At the the study of adsorption in HSE06 (starting from r2SCAN's structures) level, a (001)-oriented surface of Ac3Mg2Au3In (Amm2, no. 38) (remark: on one of two sides that nearly tie) shows a H adsorption energy (HSE06) of -0.40 eV and a HSE06 adsorption energy of H relative to that of CO of 0.70 eV. According to the study of adsorption in HSE06 (starting from r2SCAN's structures), a (010)-oriented surface of Zr2NbC3 (Pnma, no. 62) has a H adsorption energy (HSE06) of -0.36 eV, a N adsorption energy (HSE06) of -0.07 eV and a HSE06 adsorption energy difference ΔE_H* − ΔE_N* of -0.291 eV. According to the study of adsorption in HSE06 (starting from r2SCAN's structures), a (001)-oriented surface of AuSb2As (P4mm, no. 99) (remark: on one of two sides that nearly tie) has a H adsorption energy (HSE06) of 0.48 eV. At the the study of adsorption in HSE06 (starting from r2SCAN+rVV10's structures) level, a (0001)-oriented surface of Ti2V4O9 (P-3c1, no. 165) shows a H adsorption energy (HSE06) of -0.25 eV. According to the study of adsorption in HSE06 (starting from r2SCAN's structures), the (210) surface of HfZr2O (Pnna) has a H adsorption energy (HSE06) of -1.36 eV. At the the study of adsorption in HSE06 (starting from r2SCAN's structures) level, the (111) surface of ScGe2 (Cmcm) shows a H adsorption energy (HSE06) of 0.04 eV, a S adsorption energy (HSE06) of -1.38 eV and a HSE06 adsorption energy difference ΔE_H* − ΔE_S* of 1.42 eV. At the the study of adsorption in HSE06 (starting from r2SCAN's structures) level, the (0001) surface of GaHf3N2 (P63/mmc) shows a H adsorption energy (HSE06) of -1.44 eV, a N adsorption energy (HSE06) of -3.29 eV and a HSE06 adsorption energy difference ΔE_H* − ΔE_N* of 1.85 eV. At the the study of adsorption in HSE06 (starting from r2SCAN's structures) level, a (112)-oriented surface of TaNiAs (Pnma, no. 62) shows a H adsorption energy (HSE06) of -1.091 eV.